r2SCAN meta-GGA predicts that AlScMgO4 in P21/m has a volumetric mass density of 3.52 g/cm^3, an energy above the convex hull of competing phases of 31 meV/atom and a cohesive energy (E_coh) of 6.35 eV/atom. r2SCAN meta-GGA gives Rh2SrSi2 in I4/mmm a volumetric mass density of 6.46 g/cm^3, an energy above the convex hull of competing phases of -108 meV/atom, a cohesive energy (E_coh) of 5.39 eV/atom and a Fermi-level density of states of 0.26 per eV per atom. r2SCAN meta-GGA gives Al2Sc6O in P-3m1 a volumetric mass density of 3.28 g/cm^3, an energy above the convex hull of competing phases of 4 meV/atom, a cohesive energy (E_coh) of 4.80 eV/atom and a Fermi-level density of states of 0.62 per eV per atom. r2SCAN+rVV10 gives AlInBaTe4 in P4/nbm a volumetric mass density of 5.05 g/cm^3, an energy above the convex hull of competing phases of 3 meV/atom and a cohesive energy (E_coh) of 3.67 eV/atom. r2SCAN meta-GGA predicts that CuZr7O16 in P1 has a volumetric mass density of 5.84 g/cm^3, an energy above the convex hull of competing phases of 108 meV/atom and a cohesive energy (E_coh) of 6.95 eV/atom. optB86b-vdW gives LiGe3AsTe5 in R3m a volumetric mass density of 5.89 g/cm^3 and an energy above the convex hull of competing phases of 17 meV/atom. r2SCAN+rVV10 predicts that BiPt2Sb in P-6m2 has a volumetric mass density of 13.79 g/cm^3, an energy above the convex hull of competing phases of 23 meV/atom, a cohesive energy (E_coh) of 4.73 eV/atom and a Fermi-level density of states of 0.46 per eV per atom. r2SCAN meta-GGA predicts that Hf27C18N10 in P3m1 (without spin polarization) has a volumetric mass density of 12.78 g/cm^3, a cohesive energy (E_coh) of 7.82 eV/atom and a Fermi-level density of states of 0.145 per eV per atom. r2SCAN meta-GGA predicts that c-boron monoarsenide has a volumetric mass density of 5.20 g/cm^3, an energy above the convex hull of competing phases of 19 meV/atom and a cohesive energy (E_coh) of 4.63 eV/atom. In experiments on BAs (F-43m), the density is 5.22 g/cm³. r2SCAN+rVV10 gives InTe2Se in P21/c a volumetric mass density of 5.93 g/cm^3, an energy above the convex hull of competing phases of 77 meV/atom and a cohesive energy (E_coh) of 2.88 eV/atom. r2SCAN meta-GGA gives Al2MnCr2Mo in P4mm a volumetric mass density of 6.12 g/cm^3, an energy above the convex hull of competing phases of 105 meV/atom, a cohesive energy (E_coh) of 3.95 eV/atom and a Fermi-level density of states of 0.46 per eV per atom. r2SCAN meta-GGA predicts that Ni9TaGe2 in P4/mmm has a volumetric mass density of 10.42 g/cm^3, an energy above the convex hull of competing phases of 2 meV/atom, a cohesive energy (E_coh) of 5.05 eV/atom and a Fermi-level density of states of 0.31 per eV per atom.